La2AgSn3 (space group Cm) / r2SCAN meta-GGA / ρ(300 K): 96.2 μΩ-cm
Zr3ON (space group R32) / DFT (PBEsol) / ρ(300 K): 73.8 μΩ-cm
CrB-type HfAl (space group Cmcm) / DFT (PBEsol) / ρ(300 K): 28.0 μΩ-cm
TaMoRu3Co3 (space group P4mm) / r2SCAN meta-GGA / ρ(300 K): 15.8 μΩ-cm
Hf2GaAl3 (space group R-3m) / DFT (PBEsol) / ρ(300 K): 30.5 μΩ-cm
TiGaSi (space group Cmcm) / r2SCAN meta-GGA / ρ(300 K): 20.4 μΩ-cm
V7Rh (space group Im-3m) / r2SCAN meta-GGA / ρ(300 K): 37.9 μΩ-cm
Zr4Mo (space group I4/m) / DFT (PBEsol) / ρ(300 K): 55.8 μΩ-cm
LaZn2Ga3 (space group P6/mmm) / r2SCAN meta-GGA / ρ(300 K): 18.1 μΩ-cm
ZrTi3Si2Ge2 (space group Pm) / DFT (PBEsol) / ρ(300 K): 19.9 μΩ-cm
Zr5Cd (space group P4/mmm) / DFT (PBEsol) / ρ(300 K): 58.6 μΩ-cm
Zn2PtAg (space group Pmmm) / DFT (PBEsol) / ρ(300 K): 6.7 μΩ-cm